First-principles data

We ran DFT-r2SCAN on the (100) facet of CsTaSBr4 (space group C2) (11.3 Å thin film) and found that its ionization potential is 6.90 eV.
When a Ni dopant on a Ga site (site 2 of 2) in monoclinic gallium(III) selenide (1/12 substitution) is calculated with DFT-r2SCAN, the cell parameter a is 6.712 Å, the b lattice parameter is 11.74 Å, the length of lattice vector c is 6.674 Å, the average distance from the dopant site to its 4 nearest neighbors is 2.355 Å and the change in average atomic volume is -1.087 %.
When BaPtAuBiSb (space group P21/m) is calculated with DFT-r2SCAN, the average distance from Bi to its 5 nearest neighbors is 2.895 Å.
We ran DFT-HSE06 on the (11-20) surface of TiPt3Si6 (space group P3m1) (7.6 Å film) and found that its mean density of states in a window of roughly ±0.2 eV centred on EF is 0.307 states/eV per atom.